Calculated properties

r²SCAN+SOC predicts that the (1 0 1) face of AgAl8 in I4/mmm, tetragonal (10.9 Å film) has a work function φ of 4.29 eV.
DFT-LDA gives the (10-10) face of Ta5Mo in P-3m1, trigonal (12.0 Å film) a work function φ of 3.64 eV.
r2SCAN meta-GGA predicts that HfZrNb4Al8 in P4/mmm, tetragonal has a density of electronic states g(E) within roughly 0.4 eV on either side of the Fermi level of 0.390 states/eV per atom and an energy relative to the composition-weighted average of ZrNb2Al4 and HfNb2Al4 in their I4/mmm forms of 0.002 meV per atom.
DFT (PBEsol) gives Mg5Rh6Sn in Cmmm, orthorhombic a bulk modulus B_0 of 139 GPa.
HSE06 hybrid DFT gives nickel at the tungsten position in 2H-tungsten ditelluride in P63/mmc, hexagonal (1 in 8) (remark: doubtful: it includes the strain energy of another functional's geometry) a substitution energy E_sub of 1.51 eV.
DFT (PBEsol) predicts that Au6Ag2In in C2/m, monoclinic has a ΔE_f of -0.09 eV/atom.
r²SCAN+rVV10 predicts that the (1 0 1) face of Fe4CoSi in P4/mmm, tetragonal (10.6 Å film) has a work function φ of 4.08 eV.
PET-OMat-S (machine-learned potential) predicts that Fe2Co4CGe2 in I4/mmm (remark: without LO-TO splitting) has a highest optical phonon frequency at Γ of 715 cm⁻¹.
r2SCAN meta-GGA gives platinum at the ruthenium position in RuIr2Co in I-4m2, tetragonal (20% Pt) a density of electronic states g(E) within roughly 0.4 eV on either side of the Fermi level of 1.185 states/eV per atom.
EV93 gives a 2D form of copper germanate in C2/m, monoclinic (2 layers) (remark: not the ground state) a valence band maximum below the vacuum level of 5.87 eV.
LC-ωPBE predicts that a neutral tellurium monovacancy (site 2 of 7) in CdHg6Te7 in R3m, rhombohedral (42-atom cell) has a computed maximum gap around the Fermi energy of 4.388 eV and a computed HOMO-LUMO energy gap ΔE_HL of 4.388 eV.
r2SCAN meta-GGA gives the (1 0 0) face of MgLaPt in P4/nmm, tetragonal (10.5 Å film) a ⟨d_NN⟩ of 2.849 Å, a film thickness t from the outermost nuclear positions of 8.958 Å and a minimum atomic pair distance r_min of 2.689 Å.
r2SCAN meta-GGA predicts that InGa4As5 in I-4m2, tetragonal has a cell length a of 4.066 Å and a c-axis lattice parameter of 28.84 Å.
DFT (PBEsol) predicts that neutral antisite cadmium on the mercury sublattice (next to 3 S and 1 Se) in CdHgSSe in Cm, monoclinic (32-atom cell, from the pure elements) has an energy of formation of -0.83 eV.
r2SCAN meta-GGA predicts that aluminum at the silicon position (next to 8 Mo and 2 Si) in tetragonal pentamolybdenum trisilicide (1 in 18) has a cell length a of 9.653 Å, a c-axis lattice parameter of 4.901 Å, a mean dopant–neighbour distance over the 10 closest atoms of 2.593 Å and a relative change in mean atomic volume of 0.384 %.
HSE06 hybrid DFT predicts that a neutral tin monovacancy (site 3 of 3) in Ba2Ir3AgSn4 in P-4m2, tetragonal (30-atom cell) has a density of electronic states g(E) within roughly 0.4 eV on either side of the Fermi level of 0.467 states/eV per atom.
DFT (PBEsol) gives Au3In2Bi2 in C2/m, monoclinic a minimum atomic pair distance r_min of 2.794 Å.
rVV10 gives a neutral Zn vacancy (next to 2 Ni and 7 Zn) in NiZn6 in Cmcm (28-atom cell, Ni-rich) (remark: doubtful: it includes the strain energy of another functional's geometry) an energy of formation of 0.76 eV.
DFT-LDA predicts that Hf2Ta2Se7Te in Pm has a density of electronic states g(E) within roughly 0.4 eV on either side of the Fermi level of 0.398 states/eV per atom.
r2SCAN meta-GGA predicts that the (0 1 0) face of TlInF3 in C2/m, monoclinic (8.7 Å film) has an electron affinity of 3.14 eV.
WC predicts that the (0 1 0) face of Li2TaO3 in C2/m, monoclinic (8.8 Å film) (remark: doubtful: it includes the strain energy of another functional's geometry) has an E_surf of 1.87 J/m^2.
vdW-DF-C09 predicts that Sn2Pb3HgSe6 in C2/m, monoclinic (remark: doubtful: it includes the strain energy of another functional's geometry) has an energy relative to the composition-weighted average of Sn5HgSe6 and Pb5HgSe6 in their C2/m forms of 1.124 meV per atom.
HSE06 hybrid DFT predicts that iridium at the silver position (site 2 of 2) in Ag2ZnSiO4 in Pc, monoclinic (1 in 8) has a mean dopant–neighbour distance over the 4 closest atoms of 2.117 Å and a relative change in mean atomic volume of -0.983 %.
HSE06 hybrid DFT gives Sc2ZnAl2 in P4/mbm, tetragonal a computed band-gap energy of 0.00 eV.